DFT results

At the GGA-PBEsol level, WCo3AlCu (space group I4/mmm) shows a formation energy referenced to the P4/mmm phases of WCo3Al2 and WCo3Cu2 of -4.415 meV/atom, a ν_VRH of 0.293, a polycrystalline longitudinal elastic wave velocity v_l of 5.801 km s⁻¹, an aggregate shear-wave velocity V_S of 3.141 km s⁻¹ and an elastic-constant Debye temperature T_D of 460.8 K.
At the r2SCAN meta-GGA level, Cu3AlCo6W2 (space group I4mm, #107) (remark: doubtful: the cells may be in different spin or electronic states, so their differences needn't come from the stated change) shows a formation energy referenced to the P4/mmm phases of WCo3Al2 and WCo3Cu2 of 17.43 meV/atom.